Relaxed structures from a DFT study of Ir at the coincidence interface of Cu(111) with β-Si3N4(0001)

They can include metastable forms and reference structures, such as a clean host or a free molecule. Learned potentials proposed many of the starting structures, and made any amorphous part.

A slab (Cu59IrN32Si24), relaxed in r2SCAN with the first 23 atoms held:
116
Lattice="7.5849 0 0 -3.7924 6.5687 0 0 0 37.65" pbc="T T F"
N 2.398 0.211 15.464
N 6.218 1.977 15.464
Si 0.215 2.674 15.516
N 0.006 4.386 15.549
N 2.779 4.402 15.464
Si -1.581 5.061 15.516
Si 1.384 5.423 15.516
Si 2.376 1.151 16.909
Si 5.415 1.488 16.909
N 1.024 2.183 16.947
N 3.798 2.197 16.91
Si 3.604 3.951 16.909
N -2.411 4.607 16.947
N 1.406 6.37 16.947
Cu 0.073 2.856 18.585
Cu -1.353 5.094 18.585
Cu 1.298 5.21 18.585
Cu 3.698 0.677 18.944
Cu 5.165 2.87 18.944
Cu 2.532 3.043 18.944
Cu 1.276 0.68 18.962
Cu 6.373 0.77 18.962
Cu 3.747 5.14 18.962
N 0.006 4.386 6.497
N 2.367 0.26 6.713
N 6.191 1.925 6.713
N 2.837 4.405 6.713
Si -0.025 2.71 6.967
Si 1.473 5.197 6.967
Si -1.43 5.251 6.967
Si 2.404 1.184 8.117
Si 5.373 1.495 8.117
Si 3.619 3.911 8.117
N 3.798 2.196 8.158
N 1.031 2.269 8.219
N -2.34 4.557 8.219
N 1.327 6.332 8.219
N 2.35 0.248 9.641
N 6.21 1.916 9.641
N 0.006 4.386 9.646
N 2.835 4.425 9.641
Si 0.184 2.659 9.696
Si -1.579 5.095 9.696
Si 1.413 5.404 9.696
Si 2.412 1.17 11.101
Si 5.38 1.509 11.101
N 1.013 2.193 11.132
N 3.798 2.196 11.112
Si 3.603 3.91 11.101
N -2.397 4.61 11.132
N 1.402 6.355 11.132
N 2.387 0.225 12.564
N 6.211 1.96 12.564
Si 0.203 2.672 12.588
N 0.006 4.386 12.589
N 2.797 4.404 12.564
Si -1.577 5.072 12.588
Si 1.392 5.414 12.588
Si 2.409 1.169 14.017
Si 5.383 1.508 14.017
N 1.011 2.185 14.038
N 3.798 2.196 14.043
Si 3.603 3.913 14.017
N -2.403 4.617 14.038
N 1.41 6.357 14.038
Cu 0.001 4.383 20.654
Cu -1.219 2.211 20.943
Cu 1.261 2.207 20.924
Cu -2.516 4.379 20.928
Cu 2.492 4.411 20.941
Cu -1.269 6.523 20.937
Cu 1.255 6.564 20.928
Cu 0.002 0.005 20.981
Cu 3.794 2.192 20.957
Cu -0.003 1.47 23.008
Cu 2.515 1.452 22.986
Cu 5.059 1.465 22.989
Cu -1.257 3.662 22.964
Cu 1.238 3.662 22.956
Cu 3.778 3.661 22.988
Cu -2.531 5.837 23.006
Cu -0.008 5.824 22.958
Cu 2.516 5.844 23.003
Cu 3.783 0.727 25.037
Cu 2.507 2.921 25.037
Cu 5.044 2.927 25.039
Cu 1.245 5.111 25.047
Cu 1.242 0.73 25.067
Cu 6.308 0.73 25.062
Cu -0.011 2.928 25.053
Cu -1.273 5.108 25.051
Cu 3.783 5.114 25.059
Cu 2.509 0 27.101
Cu 5.031 0.002 27.108
Cu 1.242 2.192 27.112
Cu 3.776 2.191 27.091
Cu 6.306 2.202 27.102
Cu -0.021 4.379 27.124
Cu 2.508 4.375 27.098
Cu 5.049 4.381 27.109
Cu 3.77 6.567 27.14
Cu 2.499 1.453 29.136
Cu 5.049 1.483 29.145
Cu 3.798 3.647 29.142
Cu -0.011 1.509 29.193
Cu 1.214 3.636 29.198
Cu -1.267 3.659 29.195
Cu -2.501 5.826 29.187
Cu -0.05 5.82 29.195
Ir 2.473 5.818 29.267
Cu 1.283 0.749 31.145
Cu 3.795 0.789 31.135
Cu 2.573 2.904 31.133
Cu 6.329 0.781 31.212
Cu 5.034 2.914 31.162
Cu 3.844 5.102 31.206

A slab (Cu59IrN32Si24), relaxed in r2SCAN with the first 23 atoms held:
116
Lattice="7.5849 0 0 -3.7924 6.5687 0 0 0 37.65" pbc="T T F"
N 2.398 0.211 15.464
N 6.218 1.977 15.464
Si 0.215 2.674 15.516
N 0.006 4.386 15.549
N 2.779 4.402 15.464
Si -1.581 5.061 15.516
Si 1.384 5.423 15.516
Si 2.376 1.151 16.909
Si 5.415 1.488 16.909
N 1.024 2.183 16.947
N 3.798 2.197 16.91
Si 3.604 3.951 16.909
N -2.411 4.607 16.947
N 1.406 6.37 16.947
Cu 0.073 2.856 18.585
Cu -1.353 5.094 18.585
Cu 1.298 5.21 18.585
Cu 3.698 0.677 18.944
Cu 5.165 2.87 18.944
Cu 2.532 3.043 18.944
Cu 1.276 0.68 18.962
Cu 6.373 0.77 18.962
Cu 3.747 5.14 18.962
N 0.006 4.386 6.495
N 2.367 0.26 6.711
N 6.191 1.925 6.711
N 2.837 4.404 6.711
Si -0.025 2.709 6.965
Si 1.474 5.197 6.965
Si -1.43 5.251 6.965
Si 2.404 1.184 8.114
Si 5.373 1.495 8.114
Si 3.619 3.911 8.114
N 3.799 2.196 8.156
N 1.031 2.269 8.216
N -2.34 4.557 8.216
N 1.327 6.332 8.216
N 2.35 0.248 9.639
N 6.21 1.916 9.639
N 0.006 4.386 9.643
N 2.836 4.425 9.639
Si 0.184 2.659 9.693
Si -1.579 5.095 9.693
Si 1.413 5.404 9.693
Si 2.412 1.17 11.099
Si 5.381 1.509 11.099
N 1.013 2.192 11.13
N 3.799 2.196 11.11
Si 3.603 3.91 11.099
N -2.397 4.611 11.13
N 1.402 6.355 11.13
N 2.387 0.226 12.562
N 6.211 1.959 12.562
Si 0.203 2.672 12.587
N 0.006 4.386 12.588
N 2.798 4.404 12.562
Si -1.577 5.072 12.587
Si 1.392 5.414 12.587
Si 2.41 1.169 14.016
Si 5.383 1.507 14.016
N 1.01 2.184 14.037
N 3.799 2.196 14.043
Si 3.603 3.913 14.016
N -2.402 4.617 14.037
N 1.41 6.357 14.037
Cu 0.008 4.388 20.654
Cu -1.212 2.215 20.942
Cu 1.27 2.208 20.927
Cu -2.507 4.382 20.926
Cu 2.5 4.417 20.941
Cu -1.263 6.527 20.939
Cu 1.261 6.567 20.929
Cu 0.006 0.01 20.98
Cu 3.8 2.196 20.957
Cu 0.008 1.474 23.009
Cu 2.529 1.457 22.986
Cu 5.072 1.471 22.994
Cu -1.245 3.67 22.959
Cu 1.252 3.668 22.953
Cu 3.791 3.668 22.987
Cu -2.522 5.843 23.004
Cu 0.004 5.83 22.959
Cu 2.527 5.851 23.007
Cu 3.798 0.735 25.042
Cu 0.004 2.936 25.045
Cu 2.527 2.929 25.03
Cu 5.062 2.939 25.041
Cu -1.262 5.118 25.045
Cu 1.261 5.123 25.044
Cu 1.264 0.745 25.065
Cu 6.324 0.739 25.072
Cu 3.797 5.123 25.065
Cu 0.006 0.011 27.139
Cu 2.533 0.01 27.108
Cu 5.06 0.014 27.122
Cu -1.262 2.203 27.111
Cu 1.268 2.198 27.105
Cu 3.803 2.197 27.096
Cu -2.521 4.393 27.117
Cu -0.015 4.403 27.1
Cu 2.535 4.395 27.095
Cu 2.539 1.431 29.154
Cu -0.008 1.474 29.198
Cu 5.077 1.466 29.162
Cu -1.25 3.668 29.217
Ir 1.263 3.667 29.201
Cu 3.835 3.679 29.155
Cu -2.489 5.834 29.197
Cu 0.004 5.842 29.219
Cu 2.529 5.862 29.2
Cu 1.267 0.739 31.157
Cu 6.329 0.741 31.173
Cu 3.812 0.785 31.166
Cu 2.596 2.9 31.162
Cu 5.036 2.903 31.165
Cu 3.81 5.131 31.158

A slab (Cu60IrN32Si24), relaxed in r2SCAN with the first 23 atoms held:
117
Lattice="7.5849 0 0 -3.7924 6.5687 0 0 0 37.65" pbc="T T F"
N 2.398 0.211 15.464
N 6.218 1.977 15.464
Si 0.215 2.674 15.516
N 0.006 4.386 15.549
N 2.779 4.402 15.464
Si -1.581 5.061 15.516
Si 1.384 5.423 15.516
Si 2.376 1.151 16.909
Si 5.415 1.488 16.909
N 1.024 2.183 16.947
N 3.798 2.197 16.91
Si 3.604 3.951 16.909
N -2.411 4.607 16.947
N 1.406 6.37 16.947
Cu 0.073 2.856 18.585
Cu -1.353 5.094 18.585
Cu 1.298 5.21 18.585
Cu 3.698 0.677 18.944
Cu 5.165 2.87 18.944
Cu 2.532 3.043 18.944
Cu 1.276 0.68 18.962
Cu 6.373 0.77 18.962
Cu 3.747 5.14 18.962
Ir 7.387 0.313 6.272
N 0.154 4.429 6.471
Si 0.236 2.625 6.731
N 3.093 4.722 6.734
Si 1.624 5.526 6.735
N 2.044 0.152 6.766
N 6.292 1.882 6.841
Si -1.295 5.156 7.025
Si 2.352 1.183 8.136
N 3.76 2.208 8.056
Si 3.676 3.949 8.124
Si 5.327 1.505 8.2
N 1.085 2.349 8.234
N -2.225 4.425 8.249
N 1.226 6.361 8.229
N 2.333 0.235 9.638
N 2.869 4.462 9.617
N 6.211 1.929 9.658
Si 0.196 2.679 9.669
N 0.027 4.393 9.695
Si -1.549 5.072 9.724
Si 1.413 5.411 9.666
Si 2.402 1.171 11.099
Si 5.385 1.504 11.114
N 1.007 2.191 11.125
N 3.796 2.196 11.079
Si 3.606 3.917 11.094
N -2.393 4.606 11.145
N 1.413 6.354 11.125
N 2.39 0.227 12.562
N 6.209 1.964 12.57
Si 0.204 2.673 12.584
N 0.007 4.387 12.6
N 2.797 4.4 12.557
Si -1.574 5.072 12.597
Si 1.393 5.414 12.582
Si 2.409 1.17 14.017
Si 5.383 1.506 14.02
N 1.01 2.184 14.036
N 3.798 2.196 14.038
Si 3.601 3.913 14.015
N -2.406 4.619 14.041
N 1.413 6.355 14.036
Cu 0.004 4.387 20.654
Cu -1.216 2.215 20.94
Cu 1.265 2.21 20.926
Cu -2.512 4.383 20.927
Cu 2.494 4.416 20.939
Cu -1.268 6.528 20.94
Cu 1.257 6.567 20.928
Cu 0.003 0.008 20.981
Cu 3.796 2.198 20.958
Cu 0 1.478 23.006
Cu 2.52 1.461 22.987
Cu 5.065 1.472 22.989
Cu -1.252 3.67 22.96
Cu 1.243 3.67 22.956
Cu 3.781 3.67 22.988
Cu -2.529 5.844 23.007
Cu -0.003 5.832 22.959
Cu 2.519 5.85 23.005
Cu 3.789 0.737 25.037
Cu -0.005 2.937 25.05
Cu 2.514 2.931 25.035
Cu 5.051 2.938 25.037
Cu 1.251 5.121 25.049
Cu 1.252 0.742 25.062
Cu 6.317 0.738 25.062
Cu -1.268 5.117 25.051
Cu 3.788 5.126 25.061
Cu 2.517 0.012 27.103
Cu 5.045 0.012 27.11
Cu 7.572 0.014 27.141
Cu 1.25 2.207 27.111
Cu 3.78 2.203 27.096
Cu 6.31 2.206 27.1
Cu -2.537 4.395 27.112
Cu -0.013 4.393 27.124
Cu 2.514 4.395 27.1
Cu 2.494 1.466 29.137
Cu 5.057 1.467 29.137
Cu 3.774 3.686 29.137
Cu -0.019 1.513 29.185
Cu -1.266 3.675 29.186
Cu 1.232 3.677 29.188
Cu -2.514 5.84 29.184
Cu -0.018 5.837 29.186
Cu 2.48 5.835 29.187
Cu 1.245 0.746 31.134
Cu 6.305 0.743 31.136
Cu 3.776 0.788 31.123
Cu 2.55 2.913 31.124
Cu 5.002 2.913 31.123
Cu 3.778 5.127 31.135

A slab (Cu59IrN32Si24), relaxed in r2SCAN with the first 23 atoms held:
116
Lattice="7.5849 0 0 -3.7924 6.5687 0 0 0 37.65" pbc="T T F"
N 2.398 0.211 15.464
N 6.218 1.977 15.464
Si 0.215 2.674 15.516
N 0.006 4.386 15.549
N 2.779 4.402 15.464
Si -1.581 5.061 15.516
Si 1.384 5.423 15.516
Si 2.376 1.151 16.909
Si 5.415 1.488 16.909
N 1.024 2.183 16.947
N 3.798 2.197 16.91
Si 3.604 3.951 16.909
N -2.411 4.607 16.947
N 1.406 6.37 16.947
Cu 0.073 2.856 18.585
Cu -1.353 5.094 18.585
Cu 1.298 5.21 18.585
Cu 3.698 0.677 18.944
Cu 5.165 2.87 18.944
Cu 2.532 3.043 18.944
Cu 1.276 0.68 18.962
Cu 6.373 0.77 18.962
Cu 3.747 5.14 18.962
N 0.006 4.386 6.497
N 2.367 0.26 6.713
N 6.192 1.925 6.713
N 2.837 4.405 6.713
Si -0.025 2.71 6.967
Si 1.473 5.197 6.967
Si -1.43 5.251 6.967
Si 2.404 1.184 8.116
Si 5.373 1.495 8.116
Si 3.619 3.911 8.116
N 3.799 2.196 8.158
N 1.031 2.269 8.218
N -2.34 4.557 8.218
N 1.327 6.332 8.218
N 2.35 0.248 9.641
N 6.21 1.916 9.641
N 0.006 4.386 9.645
N 2.835 4.425 9.641
Si 0.184 2.659 9.695
Si -1.579 5.095 9.695
Si 1.413 5.404 9.695
Si 2.412 1.17 11.101
Si 5.38 1.508 11.101
N 1.013 2.193 11.132
N 3.799 2.196 11.111
Si 3.603 3.91 11.101
N -2.397 4.61 11.132
N 1.402 6.355 11.132
N 2.387 0.226 12.563
N 6.211 1.96 12.563
Si 0.203 2.672 12.588
N 0.006 4.386 12.589
N 2.797 4.404 12.563
Si -1.577 5.072 12.588
Si 1.392 5.414 12.588
Si 2.41 1.169 14.017
Si 5.383 1.508 14.017
N 1.011 2.185 14.038
N 3.798 2.196 14.043
Si 3.603 3.913 14.017
N -2.403 4.617 14.038
N 1.41 6.357 14.038
Cu 0.007 4.387 20.652
Cu -1.213 2.214 20.942
Cu 1.269 2.208 20.925
Cu -2.507 4.383 20.927
Cu 2.497 4.416 20.939
Cu -1.263 6.526 20.94
Cu 1.262 6.566 20.929
Cu 0.006 0.007 20.983
Cu 3.798 2.196 20.958
Cu 0.009 1.474 23.008
Cu 2.527 1.456 22.986
Cu 5.071 1.47 22.989
Cu -1.243 3.668 22.961
Cu 1.251 3.666 22.953
Cu 3.79 3.668 22.985
Cu -2.519 5.839 23.009
Cu 0.005 5.827 22.961
Cu 2.528 5.846 23.007
Cu 3.796 0.733 25.038
Cu 2.524 2.927 25.029
Cu 5.06 2.937 25.036
Cu 1.261 5.113 25.049
Cu 1.265 0.738 25.065
Cu 6.326 0.734 25.058
Cu 0.007 2.936 25.05
Cu -1.255 5.111 25.059
Cu 3.799 5.119 25.063
Cu 0.002 0.007 27.135
Cu 2.526 0.005 27.117
Cu 5.052 0.004 27.098
Cu -1.264 2.206 27.088
Cu 1.266 2.199 27.111
Cu 3.787 2.2 27.093
Cu -2.525 4.393 27.124
Cu 0.001 4.386 27.143
Cu 2.53 4.388 27.1
Cu 5.057 1.469 29.108
Cu 0.009 1.522 29.161
Cu 2.519 1.452 29.157
Cu -1.25 3.672 29.2
Cu 1.262 3.661 29.183
Cu 3.801 3.675 29.156
Cu -2.499 5.835 29.216
Cu -0.005 5.829 29.202
Cu 2.49 5.809 29.162
Ir 6.332 0.727 31.131
Cu 2.59 2.897 31.138
Cu 1.262 0.783 31.175
Cu 3.799 0.764 31.166
Cu 5.04 2.907 31.162
Cu 3.768 5.101 31.176

A slab (Cu60IrN32Si24, net moment 1 μB), relaxed in r2SCAN with the first 23 atoms held:
117
Lattice="7.5849 0 0 -3.7924 6.5687 0 0 0 37.65" pbc="T T F"
N 2.398 0.211 15.464
N 6.218 1.977 15.464
Si 0.215 2.674 15.516
N 0.006 4.386 15.549
N 2.779 4.402 15.464
Si -1.581 5.061 15.516
Si 1.384 5.423 15.516
Si 2.376 1.151 16.909
Si 5.415 1.488 16.909
N 1.024 2.183 16.947
N 3.798 2.197 16.91
Si 3.604 3.951 16.909
N -2.411 4.607 16.947
N 1.406 6.37 16.947
Cu 0.073 2.856 18.585
Cu -1.353 5.094 18.585
Cu 1.298 5.21 18.585
Cu 3.698 0.677 18.944
Cu 5.165 2.87 18.944
Cu 2.532 3.043 18.944
Cu 1.276 0.68 18.962
Cu 6.373 0.77 18.962
Cu 3.747 5.14 18.962
Ir 7.366 0.302 6.273
N 0.153 4.423 6.471
Si 0.227 2.622 6.74
N 3.089 4.716 6.733
Si 1.618 5.517 6.743
N 2.068 0.156 6.762
N 6.28 1.89 6.833
Si -1.292 5.16 7.027
Si 2.355 1.181 8.134
N 3.76 2.21 8.063
Si 3.677 3.949 8.124
Si 5.324 1.504 8.196
N 1.083 2.343 8.233
N -2.225 4.428 8.247
N 1.223 6.359 8.232
N 2.334 0.234 9.639
N 2.869 4.463 9.617
N 6.211 1.927 9.655
Si 0.195 2.677 9.669
N 0.027 4.391 9.695
Si -1.549 5.072 9.723
Si 1.412 5.41 9.668
Si 2.402 1.171 11.099
Si 5.384 1.504 11.113
N 1.006 2.19 11.125
N 3.796 2.196 11.081
Si 3.605 3.916 11.094
N -2.393 4.605 11.145
N 1.412 6.354 11.126
N 2.39 0.227 12.562
N 6.209 1.964 12.569
Si 0.204 2.673 12.584
N 0.007 4.387 12.6
N 2.797 4.4 12.557
Si -1.574 5.072 12.597
Si 1.393 5.414 12.582
Si 2.409 1.17 14.017
Si 5.383 1.506 14.02
N 1.01 2.184 14.037
N 3.798 2.196 14.038
Si 3.601 3.913 14.015
N -2.406 4.619 14.041
N 1.413 6.356 14.036
Cu 0.005 4.387 20.654
Cu -1.214 2.215 20.94
Cu 1.267 2.21 20.926
Cu -2.511 4.383 20.927
Cu 2.495 4.416 20.94
Cu -1.266 6.528 20.94
Cu 1.259 6.567 20.927
Cu 0.005 0.008 20.982
Cu 3.797 2.197 20.958
Cu 0.003 1.477 23.006
Cu 2.523 1.46 22.988
Cu 5.068 1.471 22.989
Cu -1.25 3.67 22.96
Cu 1.246 3.669 22.956
Cu 3.784 3.669 22.988
Cu -2.526 5.843 23.007
Cu -0.001 5.831 22.959
Cu 2.521 5.85 23.005
Cu 3.793 0.737 25.037
Cu -0.001 2.937 25.05
Cu 2.517 2.93 25.035
Cu 5.054 2.938 25.037
Cu 1.254 5.12 25.049
Cu 1.255 0.742 25.062
Cu 6.32 0.737 25.062
Cu -1.264 5.116 25.051
Cu 3.791 5.125 25.061
Cu 2.521 0.012 27.103
Cu 5.049 0.011 27.111
Cu 7.576 0.013 27.142
Cu -1.27 2.205 27.1
Cu 1.254 2.206 27.111
Cu 3.784 2.202 27.096
Cu -2.533 4.394 27.112
Cu -0.009 4.392 27.125
Cu 2.518 4.394 27.1
Cu 2.499 1.465 29.137
Cu 5.062 1.466 29.137
Cu 3.778 3.685 29.137
Cu -0.014 1.512 29.185
Cu -1.261 3.674 29.186
Cu 1.236 3.676 29.188
Cu -2.51 5.839 29.184
Cu -0.014 5.836 29.186
Cu 2.484 5.834 29.187
Cu 1.249 0.745 31.134
Cu 6.31 0.742 31.136
Cu 3.781 0.787 31.123
Cu 2.555 2.912 31.124
Cu 5.007 2.912 31.123
Cu 3.783 5.126 31.135
